Task: estimate the HSE06 on r²SCAN geometries result for an O atom (bonded to 2 In and 1 Zn; 3.28 Å from the defect) at an O vacancy (charge +2; the missing O was bonded to 2 In and 1 Ga; nearest metals In at 2.1 Å, In at 2.3 Å, Ga at 2.7 Å, Ga at 3.3 Å and Ga at 3.9 Å) in a-InGaZnO4 (low density, 4.75 g/cc) (remark: such values missed their lab check; a learned potential made the glass).
Answer: electric quadrupole coupling constant C_Q of the O-17 nucleus 5.25 MHz